At the PBEsol level, In₅NP₃As (space group Cm) shows a formation energy of -0.09 eV atom⁻¹. According to LAK, Nb₂V₃Ru (space group Cmmm) (remark: doubtful: it includes the strain energy of another functional's geometry) has a formation energy of -0.13 eV atom⁻¹.